Computed values

According to r2SCAN+rVV10, the KN$_{3}$H$_{8}$ (100) surface (space group C222$_{1}$) (terminated by 2 H, with 2 H, N, 2 H, 2 N, 2 H and 2 K beneath) has an occupied surface-state energy referenced to the valence band top of 0.46 eV and an isotropic surface stress f (tensile positive) of 0.3 N/m. At the r2SCAN meta-GGA level, the Ir$_{5}$La (11$\bar{2}$0) surface (space group P6/mmm) (terminated by a half-occupied layer of Ir, with LaIr$_{3}$ beneath) shows an electron work function of 4.19 eV. According to HSE06 hybrid DFT, VCrS$_{4}$ (space group C2) has a calculated E$_{g}$ (monolayer) of 0.96 eV. According to HSE06 hybrid DFT, F$_\text{Se}$ in Al$_{2}$CuAgSe$_{4}$ (space group I$\bar{4}$2m) has a (+/−) transition level above the valence band of 1.17 eV and a (+/−) transition level below the conduction band of 0.57 eV. According to HSE06 hybrid DFT, the (N$_\text{O}$–Ta$_\text{Sn}$) defect complex in rutile SnO$_{2}$ (space group P4$_{2}$/mnm) has a complex binding energy for E$_{F}$ at midgap (positive if bound) of -0.17 eV, a complex binding energy for E$_{F}$ at the CBM (positive if bound) of 0.78 eV and a complex binding energy for neutral pair from neutral constituents (positive if bound) of 1.13 eV. According to r2SCAN meta-GGA, the layered perovskite RuSr$_{2}$O$_{4}$ (001) surface (space group I4/mmm) (O-terminated, with Sr beneath) has an out-of-plane displacement of outer oxygen atoms (positive away from the slab centre) of -0.01 Å. At the r2SCAN with HSE06 band edges level, Ga$_\text{Sn}$ in SnAlSbO$_{6}$ (space group P$\bar{3}$1c) (remark: further charges may be stable) shows a ZPL of the conduction-band-to-defect transition (initial charge state 0) of 2.21 eV, a structural relaxation energy after a defect of charge 0 captures an electron of 1.16 eV, a mean energy of the phonons coupled to electron capture by a center of charge 0 of 61 meV, a lower limit of the Huang-Rhys parameter for electron capture at q = 0 of 19.2, a classical activation energy for non-radiative electron capture by a centre of charge 0 of 0.23 eV and a vertical emission energy for radiative electron capture by the 0 state of 1.04 eV. According to HSE06 hybrid DFT, the (001) surface of La5MgRe3O16 (space group P-1) (ending in half a plane of La over O, from the bulk band edges) has a conduction band minimum below the vacuum level of 3.37 eV. According to HSE06 hybrid DFT, the (C$_\text{Ga}$–H$_\text{i}$) defect complex in GaN (remark: shallow levels aren't counted) has a maximum stable charge of 2 e and a q$_{min}$ (most negative stable charge) of 0 e. According to r2SCAN meta-GGA, the WSnCu$_{6}$Se$_{8}$ (100) surface (space group F$\bar{4}$3m) (terminated by a half-occupied layer of Cu$_{2}$Sn, with 4 Se beneath, from the bulk band edges) has an ionization potential of 5.11 eV. According to r2SCAN+U, MnNiCa$_{3}$O$_{6}$ (space group R$\bar{3}$c) has an average volume per atom of 11.5 A^3/atom. According to r2SCAN+U, the CoAgPO$_{4}$ (100) surface (space group P$\bar{1}$) (O-terminated, with O and AgP beneath) has an E$_{surf}$ of 0.73 J/m^2.